DFT results

With r2SCAN, we obtain for In₂Pt₉Mg [P4/mmm] an interband ε2 at 3 eV of 13 and an interband ε2 at 5 eV of 6.4.

With HSE06, we obtain for CrCmOS₂ [C2/m] a calculated min. direct gap of 1.95 eV and a calculated Eg^SOC of 1.36 eV.